We ran r2SCAN+U+rVV10 on TiV2O7 (Pa-3) and found that its low-frequency dielectric constant is 35.
When rhombohedral Bi₂Sn₂Mg₇ (R3̄m, No. 166) is calculated with r2SCAN meta-GGA, the formation energy is -0.3 eV atom⁻¹.